Simulation summary

With PBE+U, we obtain for MnTl$_2$O$_4$ in Fd$\bar{3}$m, #227 a net magnetic moment of 0.0 μB/atom.